When cubic FeGaMnV (F-43m, no. 216) (uniaxial ε_[111] = +3.6%, ε⊥ = 0) is calculated with PBEsol, the nearest-neighbor distance averaged over all atoms is 2.469 Å, the shortest bond length from Mn to its first coordination sphere is 2.468 Å and the longest Mn–neighbour distance in the first coordination sphere is 2.564 Å. We ran r2SCAN+D3(BJ) on Ga7AlTe8 (P3m1) (on the lattice of Ga7AlSe8) and found that its nearest-neighbor distance averaged over all atoms is 2.458 Å and its average nearest-neighbor distance at the 3-coordinate Te site is 2.558 Å. When tetragonal GeS4Sb2 (I-4m2, no. 119) (in the GeSb2Se4 lattice) is calculated with r²SCAN, the nearest-neighbor distance averaged over all atoms is 2.767 Å and the mean first-shell distance at the S site is 2.829 Å. When tetragonal Pt2Ta3 (I4/mmm, no. 139) (in the Ta3Au2 lattice) is calculated with r²SCAN, the nearest-neighbor distance averaged over all atoms is 2.768 Å and the average nearest-neighbor distance at the 14-coordinate Pt site is 3.011 Å. We ran r2SCAN+D3(BJ) on trigonal S2Se4V2W (P3m1, no. 156) (+1.5% [11-20]/[1-100] shear strain) and found that its nearest-neighbor distance averaged over all atoms is 2.450 Å, its shortest bond length from W to its first coordination sphere is 2.420 Å and its longest W–neighbour distance in the first coordination sphere is 2.434 Å. We ran r²SCAN on CaCdMo2O8 (I-4) (on the lattice of SrCaMo2O8) and found that its nearest-neighbor distance averaged over all atoms is 1.908 Å and its average nearest-neighbor distance at the 8-coordinate Cd site is 2.516 Å. When rhombohedral ordered GaP0.4As0.2Sb0.4 (R3m, no. 160) (in the Al5P2AsSb2 lattice) is calculated with r²SCAN, the nearest-neighbor distance averaged over all atoms is 2.462 Å and the average nearest-neighbor distance at the 4-coordinate Ga site is 2.514 Å. When trigonal Cu4Pt3Ta3 (P3m1, no. 156) (in the Ta3Co3Cu4 lattice) is calculated with r²SCAN, the nearest-neighbor distance averaged over all atoms is 2.638 Å and the average nearest-neighbor distance at the 12-coordinate Pt site is 2.703 Å.